1. the aqueous equilibrium [ReO3(OH)(H2O)] + C6H6O2 ⇌ [ReO3(C6H5O2)(H2O)] + H2O, ligand, in any protonation state: catecholate: LC-ωPBE-D3(BJ)/SMD//B3LYP-D4 with no outer waters (remark: not checked against measurements, and ωB97M-V/SMD's mean absolute error on binding constants is 9.3 log units) logarithm of the equilibrium constant (log_10 K) at 25 °C -1.8